Computed values

O at the symmetric Σ9 (114)[11̄0] tilt GB in Mo (bcc), areal solute density 1.19 atoms/nm² by r2SCAN (remark: this method missed its lab check) -> lowest segregation energy E_seg,min with respect to the most stable solute site in bulk Mo (negative if bound) -2.42 eV